We ran HSE06 ΔSCF on r²SCAN geometries on an In atom (with a share of the trapped electrons; neighbours O at 2.13, 2.13, 2.15 and 2.34 Å; nearest metal In at 2.92 Å; 5.3 Å from the defect) at interstitial H (charge -1; as a hydroxyl; nearest metals Zn at 2.4 Å, Ga at 2.6 Å, In at 2.6 Å, In at 2.9 Å and Zn at 3.2 Å) in InGaZnO4 in the amorphous state (remark: not checked against measurements; a learned potential made the glass; it may ionize in a larger cell; metals trap two of the electrons, and in HSE06 such forms are almost never as stable as charge +1; includes a lasting rearrangement of the glass; without the cell's charged background, about 0.2 eV higher per unit of positive charge) and found that its ΔBE(In 3d) relative to the In mean in the defect-free film is -0.29 eV.